Simulation summary

We ran r2SCAN on HSE06 geometries on interstitial Ni in wurtzite GaN in P63mc (charge +2, spin 1, about C3v symmetry, nucleus: Ni with 6 N at 2.08 to 2.33 Å and 6 Ga at 2.29 to 2.63 Å, part of the defect and with the most spin) (remark: transition-metal guests' couplings missed their lab check; the orbital term is left out, and may be large) and found that its dipolar hyperfine parameter T for ⁶¹Ni (A_∥ = A_iso + 2T) is 3.50 MHz.